Formula & Space group & System & Method & Theoretical width of the largest electronic gap close to E_F [eV] & Theoretical energy separation between the highest filled and lowest empty states [eV] \\
\hline
monoclinic Al6AsSb5 & C2 & Sn_Sb (site 2 of 3), 1 in 20 & r²SCAN & 1.224 & 0.000 \\
nickel diselenide & - & two-dimensional (2D) nanosheet & HSEsol & 0.508 & 0.508 \\